Q: What does DFT (PBE) give for Al2InYO6 in R32, rhombohedral ((0001) biaxial strain, ε = -2%)?
A: The calculated band-gap energy is 2.38 eV.

Task: estimate the HSE06@PBE result for rhombohedral perovskite potassium metaniobate.
Answer: calculated band-gap energy 4.00 eV

Task: estimate the HSEsol result for Hg6SSe2Te3 in P3m1, trigonal.
Answer: calculated band-gap energy 0.00 eV

Experimentally, unstrained NaI (Fm-3m) has a band gap of 5.9 eV (300 K, Tl-activated scintillator).
Task: estimate the PBE0 result for NaI in Fm-3m (-1% biaxial strain in the (111) plane).
Answer: calculated band-gap energy 5.45 eV

Task: estimate the GW (G0W0 from PBE) result for LiHNb2O6 in R3, rhombohedral.
Answer: calculated band-gap energy 4.24 eV

Task: estimate the DFT (PBEsol) result for MnB2ZrO6 in R-3.
Answer: calculated band-gap energy 1.94 eV

Task: estimate the GW (G0W0 from PBE) result for lithium aluminium oxide (LiAlO2) in R-3m, rhombohedral.
Answer: calculated band-gap energy 6.00 eV

Measurements on unstrained TiS2 (C6, P-3m1) find an optical gap of 0.7 eV (298 K, Ti1+xS2, x near 0).
Task: estimate the rVV10 result for titanium disulphide (TiS2) in P6_3/mmc, hexagonal (under uniaxial strain of -1% in the [0001] direction).
Answer: calculated band-gap energy 0.00 eV

Experiment gives unstrained Ga3Co (tetragonal, P42/mnm) a band gap of 0 eV (a metal, no gap).
Task: estimate the DFT (PBE) result for Ga3Co in P4_2/mnm, tetragonal (under uniaxial strain of -1% in the [001] direction).
Answer: calculated band-gap energy 0.00 eV

In experiments on Al2SiO5 (P-1), the band gap is 9.4 eV (kyanite, 300 K, normal-incidence specular reflectance).
Task: estimate the HSE06 hybrid DFT result for kyanite (Al2SiO5) in P-1, triclinic.
Answer: calculated band-gap energy 7.76 eV

Task: estimate the PBEsol0 result for CdPbTe2 in P3m1, trigonal (remark: doubtful: the step to a band edge, which was taken from another method's bands, may not hold here).
Answer: calculated band-gap energy 1.54 eV

Task: estimate the SCAN result for Pb2Hg2SeTe3 in Pm.
Answer: calculated band-gap energy 0.28 eV